Cd5OTe4 (space group I-4m2, No. 119) by PBEsol -> formation energy -0.42 eV/atom
AsIn4NPSb (space group I-4, No. 82) by PBEsol+D3(BJ) -> formation energy -0.02 eV/atom
GaPt7 (space group Fm-3m, No. 225) by PET-OMat-S (machine-learned potential) -> formation energy -0.22 eV/atom
B2LuRu3 (space group P6/mmm, No. 191) by r²SCAN+SOC -> formation energy -0.51 eV/atom
ordered GaP0.6Sb0.4 (space group I-4m2, No. 119) by r²SCAN+D4 -> formation energy -0.33 eV/atom
AsCsRb2 (space group Fm-3m, No. 225) by HSE06 -> formation energy -0.27 eV/atom
Mo3Rh (space group P6_3/mmc, No. 194) by PET-OMat-S (machine-learned potential) -> formation energy 0.10 eV/atom
Ge2LuSc (space group Amm2, No. 38) by r²SCAN -> formation energy -0.89 eV/atom